Task: estimate the r2SCAN meta-GGA result for CaRh2Zn2 in P4/mbm.
Answer: mean Ca Bader volume 12.5 Å^3, mean Rh Bader volume 20.7 Å^3 and mean Zn Bader volume 12.7 Å^3

Task: estimate the r2SCAN+rVV10 result for Br6 Hg1 Pb1 Tl2 in R3, no. 146.
Answer: theoretical minimum direct band gap 2.15 eV and theoretical fundamental gap including spin–orbit effects 1.53 eV

Q: What does r2SCAN meta-GGA give for Cu3 Mg2 Rh1 in R-3m, no. 166?
A: The ⟨q_Bader⟩(Mg) is 1.57 e, the ⟨q_Bader⟩(Rh) is -1.72 e and the ⟨q_Bader⟩(Cu) is -0.47 e.

Q: What does r2SCAN+rVV10 give for TlBSe4 in C2/c?
A: The minimum boron–selenium bond distance d_min is 2.03 Å and the minimum thallium–selenium bond distance d_min is 3.21 Å.